Simulation summary

Q: What does SevenNet-l3i5 (machine-learned potential) give for BaCu2BP in I4mm?
A: The shear modulus (Hill average) is 28.52 GPa, the Young's modulus (Hill average) is 74.50 GPa, the elastic constant C11 is 140.8 GPa, the elastic constant C12 is 19.74 GPa, the elastic constant C13 is 47.34 GPa and the elastic constant C33 is 76.92 GPa.

Task: estimate the PET-OMAD-S (machine-learned potential) result for rhombohedral LuTlSe2 in No. 166.
Answer: shear modulus (Hill average) 19.15 GPa, Young's modulus (Hill average) 49.66 GPa, elastic constant C11 64.05 GPa, elastic constant C12 26.05 GPa, elastic constant C13 30.05 GPa and elastic constant C33 65.47 GPa

Task: estimate the PET-OMAD-S (machine-learned potential) result for chalcopyrite CuGaS2 in I-42d.
Answer: shear modulus (Hill average) 33.96 GPa, Young's modulus (Hill average) 89.67 GPa, elastic constant C11 110.1 GPa, elastic constant C12 69.48 GPa, elastic constant C13 70.04 GPa and elastic constant C33 109.2 GPa

Q: What does PET-OMat-S (machine-learned potential) give for trigonal Al6PAs4Sb in No. 156?
A: The shear modulus (Hill average) is 36.46 GPa, the Young's modulus (Hill average) is 92.12 GPa, the elastic constant C11 is 116.5 GPa, the elastic constant C12 is 43.76 GPa, the elastic constant C13 is 32.33 GPa and the elastic constant C33 is 134.3 GPa.

Q: What does DFT (PBEsol) give for trigonal CsRbTeF6 in No. 143?
A: The shear modulus (Hill average) is 8.71 GPa, the Young's modulus (Hill average) is 23.02 GPa, the elastic constant C11 is 34.18 GPa, the elastic constant C12 is 19.30 GPa and the elastic constant C13 is 15.20 GPa.

Q: What does PET-OMat-S (machine-learned potential) give for orthorhombic Zr4PbGe in No. 74?
A: The shear modulus (Hill average) is 28.93 GPa, the Young's modulus (Hill average) is 79.43 GPa, the Poisson's ratio (Hill average) is 0.373, the longitudinal speed of sound in a polycrystal is 4.200 km/s, the transverse speed of sound in a polycrystal is 1.893 km/s and the elastic Debye temperature is 226.5 K.

Task: estimate the DFT (PBEsol) result for monoclinic Ba3SrAsSbBr2 in No. 6.
Answer: shear modulus (Hill average) 14.42 GPa, Young's modulus (Hill average) 36.39 GPa, highest zone-centre vibration of the computed cell 138.3 cm⁻¹, energy of mixing from Sr4AsSbBr2 and Ba4AsSbBr2 in the P2/m structure 6.709 meV/atom, Poisson's ratio (Hill average) 0.261 and longitudinal speed of sound in a polycrystal 3.074 km/s

Task: estimate the PET-OMAD-S (machine-learned potential) result for trigonal InSiCN in No. 156.
Answer: shear modulus (Hill average) 100.5 GPa, Young's modulus (Hill average) 251.7 GPa, elastic constant C11 298.8 GPa, elastic constant C12 100.1 GPa, elastic constant C13 79.00 GPa and elastic constant C33 418.8 GPa